Computed values

Compound, Symmetry, Functional, Calculated widest gap near the Fermi level [eV], Calculated gap between filled and empty levels [eV]
ordered In0.125Ga0.375Al0.5Se, "P3m1, no. 156", HSE06+D3(BJ), 1.481, 1.481